Relaxed structures from a DFT study of Te on Sb's site at the Al core of the 30° Shockley partial in AlSb (F-43m)

They can include metastable forms and reference structures, such as a clean host or a free molecule. Learned potentials proposed many of the starting structures, and made any amorphous part.

The defect in the dipole's cell (Al288Sb287Te, net moment 1 μB), relaxed in r2SCAN:
576
Lattice="23.3494 -21.4254 1.0394 22.1577 21.4254 -0.9375 0 0 17.4789" pbc="T T T"
Sb 13.611 10.245 -0.403
Al 16.153 11.127 -0.265
Al 31.293 11.153 -0.328
Sb 18.73 6.682 -0.215
Sb 26.308 6.673 -0.179
Al 21.257 7.564 -0.178
Al 28.817 7.567 -0.241
Sb 21.23 10.239 -0.191
Sb 28.79 10.235 -0.239
Al 23.754 11.128 -0.184
Sb 16.182 13.81 -0.235
Al 18.722 14.694 -0.155
Al 26.278 14.697 -0.175
Al 26.382 4.002 -0.122
Sb 23.759 13.802 -0.143
Sb 18.789 17.371 -0.062
Sb 26.309 17.371 -0.09
Al 16.55 0.448 0.037
Al 24.005 0.435 0.034
Al 21.328 18.28 -0.032
Sb 14.087 -0.478 0.098
Al 14.127 -3.156 0.288
Al 29.27 -3.121 0.251
Sb 31.911 -7.563 0.42
Sb 34.459 -3.913 0.412
Al 11.685 -6.839 0.501
Al 34.443 -6.622 0.522
Sb 11.693 -4.211 0.508
Sb 9.139 -7.621 0.648
Al 6.659 -3.136 0.784
Al 37.014 -3.072 0.91
Sb 6.726 -0.448 0.969
Al 4.268 0.476 1.055
Sb 44.883 -0.464 1.174
Al 42.391 0.447 1.237
Sb 4.609 3.139 1.326
Sb 37.194 -0.395 1.368
Al 7.183 4 1.405
Sb 7.239 6.684 1.498
Al 37.655 4.107 1.61
Sb 37.61 6.755 1.656
Al 9.792 7.541 1.696
Sb 12.436 3.064 1.82
Te 35.066 3.28 1.822
Al 32.568 7.636 1.806
Sb 32.569 10.29 1.834
Al 12.344 11.166 1.758
Al 14.962 3.995 1.946
Sb 14.91 6.676 1.863
Sb 30.084 6.689 1.939
Sb 17.429 10.244 1.933
Al 30.143 4.02 2.002
Sb 22.526 6.673 2.015
Al 17.445 7.565 1.956
Al 25.044 7.562 2.006
Sb 25.013 10.234 1.997
Al 19.962 11.128 1.992
Al 27.529 11.123 1.955
Sb 19.979 13.806 2.032
Sb 27.525 13.792 1.993
Sb 10.41 -0.663 2.079
Sb 32.736 -0.448 2.111
Sb 20.078 3.114 2.062
Sb 27.649 3.107 2.068
Al 22.597 4 2.077
Al 22.507 14.699 2.052
Sb 22.56 17.375 2.145
Al 25.085 18.284 2.121
Sb 25.303 -0.46 2.216
Al 12.796 0.428 2.24
Al 20.243 0.445 2.231
Al 27.81 0.434 2.178
Sb 17.742 -0.451 2.271
Sb 20.396 -18.298 2.399
Al 22.921 -17.389 2.363
Sb 22.992 -14.714 2.443
Al 22.992 -6.689 2.447
Sb 22.93 -4.016 2.372
Al 17.876 -3.123 2.395
Al 25.45 -3.131 2.378
Al 17.982 -13.804 2.505
Al 25.523 -13.823 2.455
Sb 17.975 -11.135 2.532
Sb 25.549 -11.145 2.483
Al 28.083 -10.261 2.531
Al 20.496 -10.249 2.483
Sb 20.472 -7.577 2.463
Sb 28.075 -7.581 2.499
Al 15.423 -6.699 2.542
Sb 15.376 -4.028 2.483
Sb 30.567 -4.008 2.48
Al 33.095 -3.084 2.532
Al 30.609 -6.69 2.58
Al 10.402 -3.256 2.645
Sb 33.166 -11.184 2.687
Al 12.939 -10.282 2.67
Sb 12.926 -7.627 2.702
Sb 35.716 -7.559 2.739
Al 35.064 0.657 2.666
Al 7.878 -6.744 2.85
Sb 7.889 -4.085 2.922
Al 38.264 -6.703 2.977
Sb 38.322 -4.02 3.068
Al 8.18 0.436 3.083
Al 40.888 -3.149 3.171
Sb 3.068 -0.459 3.239
Al 0.58 0.457 3.303
Sb 41.15 -0.478 3.405
Al 38.656 0.384 3.51
Sb 8.496 3.079 3.58
Sb 38.787 3.09 3.761
Al 11.075 3.906 3.939
Sb 11.074 6.613 3.911
Al 36.375 7.625 3.874
Sb 33.834 6.83 3.986
Al 13.608 7.548 4.024
Sb 13.612 10.246 3.968
Al 31.306 11.149 4.042
Al 33.813 4.205 4.096
Al 28.824 7.578 4.133
Sb 28.796 10.246 4.129
Al 16.15 11.134 4.106
Sb 16.173 13.82 4.138
Sb 16.26 3.109 4.17
Sb 31.405 3.094 4.168
Al 18.79 4 4.228
Al 26.382 4.002 4.248
Sb 18.725 6.676 4.156
Sb 26.316 6.675 4.189
Al 21.253 7.561 4.193
Sb 21.231 10.237 4.178
Al 23.755 11.129 4.186
Sb 23.767 13.805 4.225
Al 18.714 14.696 4.22
Al 26.288 14.702 4.195
Al 31.512 0.396 4.329
Sb 23.875 3.109 4.271
Sb 18.772 17.374 4.321
Sb 26.338 17.379 4.277
Al 21.31 18.28 4.344
Sb 21.536 -0.453 4.41
Sb 29.014 -0.465 4.408
Al 16.432 0.442 4.429
Al 24.038 0.438 4.392
Sb 24.161 -18.29 4.541
Al 21.659 -3.124 4.546
Sb 13.919 -0.469 4.523
Al 19.142 -17.395 4.594
Al 26.703 -17.388 4.557
Sb 26.781 -14.711 4.642
Al 21.736 -13.821 4.635
Sb 24.26 -7.581 4.641
Al 19.21 -6.688 4.649
Sb 19.15 -4.017 4.578
Sb 26.73 -4.025 4.586
Al 29.254 -3.128 4.631
Sb 19.213 -14.718 4.676
Al 29.324 -13.83 4.712
Sb 21.751 -11.145 4.665
Sb 29.36 -11.145 4.729
Al 24.278 -10.256 4.663
Al 16.724 -10.247 4.729
Sb 16.698 -7.581 4.714
Al 26.789 -6.7 4.67
Al 14.101 -3.139 4.662
Sb 14.214 -11.151 4.828
Al 31.901 -10.259 4.847
Sb 31.916 -7.561 4.789
Sb 34.483 -3.913 4.78
Al 11.642 -6.706 4.878
Al 34.451 -6.623 4.889
Sb 11.605 -4.027 4.888
Sb 9.137 -7.614 5.018
Al 6.705 -3.148 5.15
Al 37.064 -3.111 5.261
Sb 6.918 -0.466 5.281
Al 35.116 0.726 5.279
Al 4.408 0.453 5.394
Sb 44.817 -0.462 5.568
Al 42.322 0.447 5.646
Sb 37.425 -0.479 5.72
Sb 4.63 3.127 5.687
Al 7.196 3.995 5.757
Sb 7.247 6.681 5.858
Al 37.618 4.101 5.969
Sb 37.635 6.754 6.032
Al 9.796 7.54 6.061
Al 12.343 11.167 6.128
Sb 12.403 3.046 6.202
Sb 35.13 3.241 6.154
Sb 14.9 6.662 6.236
Al 32.575 7.632 6.214
Sb 32.569 10.287 6.215
Al 14.944 3.976 6.322
Sb 30.086 6.688 6.308
Al 17.437 7.557 6.325
Sb 17.427 10.237 6.3
Al 27.529 11.119 6.327
Sb 20.084 3.115 6.43
Sb 27.644 3.108 6.437
Al 22.602 4 6.447
Al 30.142 4.016 6.35
Sb 22.529 6.673 6.383
Al 25.047 7.56 6.374
Sb 25.013 10.232 6.367
Al 19.961 11.123 6.36
Sb 19.982 13.8 6.398
Sb 27.52 13.787 6.367
Al 22.51 14.697 6.418
Sb 32.953 -0.397 6.469
Sb 22.567 17.374 6.506
Al 25.092 18.287 6.48
Sb 17.767 -0.455 6.591
Sb 25.273 -0.463 6.605
Al 20.262 0.446 6.573
Al 27.769 0.435 6.581
Al 22.904 -17.389 6.733
Sb 22.927 -4.017 6.746
Al 12.645 0.411 6.724
Sb 20.373 -18.297 6.769
Sb 22.986 -14.713 6.814
Al 25.517 -13.817 6.826
Sb 20.472 -7.573 6.838
Al 22.991 -6.689 6.82
Sb 15.379 -4.034 6.834
Sb 30.59 -3.99 6.844
Al 17.878 -3.126 6.753
Al 25.445 -3.132 6.752
Al 17.988 -13.792 6.877
Sb 17.982 -11.126 6.906
Sb 25.549 -11.14 6.852
Al 28.084 -10.256 6.903
Al 20.5 -10.243 6.856
Sb 28.083 -7.574 6.869
Al 15.428 -6.704 6.902
Al 30.619 -6.677 6.948
Al 33.123 -3.053 6.891
Al 12.938 -10.286 7.018
Sb 12.929 -7.631 7.014
Sb 33.167 -11.185 7.055
Sb 35.711 -7.558 7.112
Al 7.874 -6.753 7.226
Al 10.382 -3.254 7.165
Sb 7.873 -4.096 7.319
Al 38.258 -6.703 7.361
Sb 38.305 -4.019 7.47
Al 40.866 -3.138 7.555
Sb 3.106 -0.454 7.553
Al 0.615 0.457 7.631
Al 8.02 0.466 7.566
Sb 10.392 -0.654 7.718
Sb 41.05 -0.46 7.824
Al 38.551 0.473 7.97
Sb 8.463 3.102 7.963
Sb 38.786 3.147 8.142
Al 36.366 7.624 8.236
Al 11.059 3.911 8.317
Sb 11.066 6.616 8.284
Sb 13.611 10.245 8.337
Al 33.855 4.071 8.37
Sb 33.855 6.736 8.358
Al 13.603 7.548 8.394
Al 31.296 11.147 8.413
Sb 16.276 3.109 8.537
Sb 31.388 3.134 8.536
Sb 18.73 6.683 8.524
Al 28.822 7.563 8.505
Sb 21.231 10.238 8.549
Sb 28.792 10.232 8.5
Al 16.152 11.126 8.475
Sb 16.182 13.809 8.504
Al 31.601 0.471 8.618
Sb 23.874 3.107 8.644
Al 18.797 4.008 8.596
Al 26.385 4.001 8.62
Sb 26.311 6.672 8.56
Al 21.258 7.564 8.562
Al 23.755 11.127 8.556
Sb 23.759 13.802 8.597
Al 18.721 14.694 8.584
Al 26.278 14.697 8.566
Sb 29.098 -0.453 8.743
Sb 18.788 17.371 8.679
Sb 26.309 17.371 8.65
Al 21.327 18.28 8.707
Sb 14.088 -0.478 8.838
Sb 21.5 -0.453 8.79
Al 16.551 0.448 8.776
Al 24.005 0.435 8.774
Sb 24.166 -18.29 8.901
Al 26.709 -17.391 8.914
Al 21.648 -3.124 8.918
Al 19.147 -17.389 8.979
Sb 19.215 -14.712 9.049
Sb 26.784 -14.713 9.004
Al 21.736 -13.818 9.009
Sb 21.757 -11.142 9.036
Al 24.282 -10.253 9.035
Sb 24.267 -7.577 9.01
Al 19.2 -6.686 9.021
Al 26.795 -6.693 9.038
Sb 19.137 -4.014 8.95
Sb 26.742 -4.017 8.953
Al 14.128 -3.156 9.027
Al 29.269 -3.121 8.992
Al 29.329 -13.84 9.076
Sb 29.36 -11.153 9.097
Al 16.713 -10.247 9.1
Sb 16.686 -7.578 9.087
Sb 14.198 -11.138 9.199
Al 31.9 -10.261 9.215
Sb 31.911 -7.564 9.159
Al 11.686 -6.84 9.241
Sb 11.694 -4.212 9.246
Sb 34.464 -3.913 9.156
Al 34.443 -6.62 9.262
Sb 9.14 -7.625 9.387
Al 6.658 -3.137 9.524
Al 37.024 -3.071 9.651
Sb 6.725 -0.448 9.708
Al 4.267 0.476 9.794
Sb 44.881 -0.464 9.914
Al 42.389 0.448 9.977
Sb 37.19 -0.408 10.109
Sb 4.606 3.139 10.065
Al 7.181 4 10.144
Sb 7.239 6.684 10.237
Al 37.579 4.086 10.359
Sb 37.624 6.745 10.398
Al 9.791 7.541 10.436
Al 32.582 7.628 10.549
Al 12.343 11.166 10.497
Sb 12.436 3.064 10.56
Sb 35.074 3.26 10.559
Sb 14.91 6.676 10.603
Sb 32.57 10.284 10.574
Al 14.962 3.995 10.686
Al 30.153 4.009 10.746
Sb 30.094 6.682 10.679
Al 17.444 7.565 10.695
Al 25.047 7.561 10.746
Sb 17.429 10.244 10.673
Sb 25.015 10.232 10.737
Al 19.962 11.128 10.732
Al 27.532 11.121 10.694
Sb 27.526 13.79 10.732
Sb 10.411 -0.663 10.817
Sb 20.081 3.115 10.802
Sb 27.653 3.108 10.808
Al 22.601 4 10.818
Sb 22.528 6.673 10.754
Sb 19.978 13.806 10.772
Al 22.507 14.699 10.792
Sb 32.741 -0.456 10.856
Al 27.811 0.435 10.917
Sb 22.559 17.375 10.885
Al 25.085 18.284 10.861
Sb 17.743 -0.45 11.01
Sb 25.304 -0.459 10.955
Al 12.797 0.429 10.98
Al 20.244 0.446 10.97
Sb 20.397 -18.297 11.138
Al 22.919 -17.39 11.102
Sb 22.931 -4.015 11.111
Al 17.877 -3.122 11.134
Al 25.45 -3.13 11.117
Sb 22.992 -14.714 11.182
Al 17.977 -13.798 11.246
Al 25.522 -13.824 11.194
Sb 25.548 -11.146 11.222
Al 20.498 -10.244 11.223
Sb 20.474 -7.573 11.202
Sb 28.073 -7.585 11.238
Al 22.993 -6.687 11.186
Sb 15.376 -4.027 11.222
Sb 30.563 -4.014 11.218
Sb 17.98 -11.13 11.272
Al 28.081 -10.264 11.27
Al 15.423 -6.699 11.282
Al 30.605 -6.693 11.319
Al 33.088 -3.083 11.27
Sb 33.165 -11.185 11.426
Al 12.938 -10.282 11.411
Sb 12.927 -7.626 11.441
Al 10.402 -3.257 11.384
Al 35.052 0.718 11.354
Sb 35.715 -7.56 11.478
Al 7.879 -6.747 11.589
Al 38.264 -6.707 11.718
Sb 7.89 -4.087 11.661
Sb 38.324 -4.026 11.809
Al 8.18 0.436 11.822
Al 40.886 -3.148 11.911
Sb 3.067 -0.459 11.979
Al 0.579 0.457 12.042
Sb 41.145 -0.477 12.143
Al 38.652 0.396 12.244
Sb 8.495 3.079 12.319
Sb 38.803 3.099 12.489
Al 36.367 7.623 12.596
Al 11.075 3.906 12.678
Sb 11.074 6.613 12.65
Sb 33.832 6.82 12.738
Sb 13.611 10.246 12.708
Al 33.861 4.183 12.751
Al 13.608 7.548 12.764
Al 16.15 11.134 12.847
Al 31.309 11.146 12.78
Sb 16.261 3.109 12.91
Sb 31.425 3.105 12.915
Sb 18.725 6.676 12.895
Sb 26.32 6.674 12.929
Al 21.254 7.561 12.932
Al 28.83 7.574 12.868
Sb 21.231 10.237 12.917
Sb 28.799 10.243 12.869
Al 23.756 11.129 12.925
Sb 16.172 13.82 12.88
Al 26.289 14.702 12.933
Sb 23.88 3.109 13.013
Al 18.79 4 12.968
Al 26.389 4.001 12.989
Sb 23.767 13.805 12.964
Al 18.714 14.697 12.96
Sb 26.338 17.379 13.016
Sb 21.538 -0.452 13.15
Sb 29.018 -0.464 13.146
Al 24.04 0.439 13.131
Al 31.513 0.408 13.061
Sb 18.771 17.374 13.061
Al 21.309 18.28 13.084
Al 16.433 0.442 13.168
Sb 24.159 -18.29 13.282
Al 19.147 -17.396 13.339
Al 26.701 -17.389 13.297
Sb 19.151 -4.016 13.318
Sb 26.73 -4.025 13.325
Al 21.66 -3.123 13.286
Sb 13.92 -0.469 13.262
Sb 19.217 -14.717 13.412
Sb 26.78 -14.711 13.382
Al 21.737 -13.82 13.375
Sb 21.753 -11.144 13.404
Al 24.278 -10.256 13.403
Sb 24.26 -7.581 13.38
Al 19.211 -6.686 13.388
Al 26.789 -6.7 13.409
Al 14.101 -3.138 13.401
Al 29.253 -3.127 13.367
Al 29.324 -13.831 13.452
Sb 29.359 -11.146 13.469
Al 16.723 -10.245 13.466
Sb 16.699 -7.579 13.454
Sb 31.916 -7.562 13.528
Sb 34.481 -3.913 13.517
Sb 14.216 -11.151 13.566
Al 31.901 -10.259 13.586
Al 11.642 -6.706 13.616
Al 34.449 -6.621 13.627
Sb 11.605 -4.026 13.627
Sb 9.138 -7.616 13.757
Al 6.705 -3.148 13.889
Al 37.063 -3.11 13.997
Sb 6.918 -0.466 14.019
Al 35.107 0.703 13.969
Al 4.409 0.453 14.133
Sb 44.816 -0.462 14.308
Al 42.321 0.447 14.381
Sb 4.631 3.127 14.427
Sb 37.422 -0.48 14.451
Al 7.196 3.995 14.497
Sb 7.247 6.681 14.597
Al 37.61 4.097 14.682
Sb 37.635 6.752 14.757
Al 9.797 7.541 14.801
Sb 12.403 3.046 14.941
Sb 35.129 3.222 14.876
Al 32.574 7.637 14.941
Al 12.343 11.168 14.867
Sb 14.9 6.662 14.975
Sb 30.087 6.688 15.05
Sb 17.427 10.237 15.04
Sb 32.569 10.291 14.96
Al 14.944 3.976 15.061
Al 30.152 4.016 15.078
Sb 22.529 6.673 15.122
Al 17.437 7.556 15.065
Al 25.047 7.56 15.111
Sb 25.013 10.232 15.105
Al 19.961 11.123 15.099
Al 27.529 11.12 15.064
Sb 19.982 13.8 15.137
Sb 27.521 13.787 15.106
Sb 32.954 -0.401 15.201
Sb 20.084 3.115 15.169
Sb 27.652 3.109 15.182
Al 22.602 4 15.186
Al 22.51 14.697 15.157
Sb 22.568 17.374 15.245
Al 25.093 18.287 15.219
Sb 17.768 -0.455 15.33
Sb 25.275 -0.462 15.346
Al 20.263 0.446 15.313
Al 27.772 0.436 15.316
Sb 20.378 -18.297 15.513
Al 22.907 -17.389 15.478
Sb 22.927 -4.016 15.486
Al 17.879 -3.126 15.492
Al 25.446 -3.132 15.49
Al 12.645 0.412 15.463
Sb 22.987 -14.713 15.554
Al 17.987 -13.793 15.609
Al 25.518 -13.817 15.566
Sb 17.982 -11.127 15.643
Sb 25.548 -11.14 15.592
Al 28.084 -10.256 15.642
Al 20.5 -10.243 15.594
Sb 20.472 -7.572 15.577
Sb 28.082 -7.575 15.608
Al 15.428 -6.703 15.64
Al 22.992 -6.688 15.559
Sb 15.379 -4.033 15.574
Sb 30.587 -3.993 15.581
Al 33.117 -3.053 15.623
Al 30.617 -6.678 15.686
Sb 33.167 -11.185 15.795
Al 12.938 -10.284 15.752
Sb 12.929 -7.63 15.754
Sb 35.711 -7.557 15.851
Al 10.383 -3.254 15.904
Al 7.874 -6.753 15.964
Al 38.257 -6.7 16.102
Sb 7.873 -4.096 16.058
Sb 38.302 -4.015 16.21
Al 40.865 -3.14 16.294
Sb 3.107 -0.454 16.292
Al 8.021 0.466 16.305
Al 0.616 0.457 16.37
Sb 10.393 -0.654 16.456
Sb 41.053 -0.461 16.565
Al 38.552 0.465 16.689
Sb 8.464 3.102 16.702
Sb 38.78 3.142 16.86
Al 33.831 4.101 17.021
Sb 11.066 6.616 17.023
Al 36.374 7.63 16.953
Al 11.059 3.911 17.056
Sb 33.86 6.753 17.103
Al 13.603 7.548 17.133
Al 31.603 0.462 17.339
Sb 16.275 3.109 17.277
Sb 31.392 3.129 17.285
Al 18.796 4.008 17.334
Sb 23.873 3.107 17.384
Sb 21.5 -0.453 17.53
Sb 29.098 -0.452 17.483
Sb 24.17 -18.29 17.643
Al 19.151 -17.387 17.72
Al 26.712 -17.39 17.655
Sb 26.785 -14.713 17.744
Al 21.737 -13.818 17.747
Sb 24.267 -7.577 17.749
Sb 19.137 -4.014 17.69
Sb 26.742 -4.016 17.693
Al 21.648 -3.124 17.657
Sb 19.214 -14.711 17.784
Al 29.33 -13.839 17.816
Sb 29.361 -11.152 17.837
Sb 21.756 -11.142 17.775
Al 24.282 -10.253 17.774
Al 16.715 -10.247 17.836
Sb 16.686 -7.578 17.827
Al 19.2 -6.686 17.76
Al 26.796 -6.692 17.777
Sb 14.198 -11.135 17.936
Al 31.9 -10.261 17.955
